According to rev-vdW-DF2, CH3CC adsorbed on Ru(0001) precovered with 3.9 N per nm² (1.02 nm² cell) (remark: the search may have missed a lower arrangement of the layer) has a shortest C-Ru distance (adsorbate C, surface Ru) of 1.94 Å, a longest C–C bond in the adsorbed species of 1.49 Å and a C-H bond length of the adsorbed species of 1.10 Å.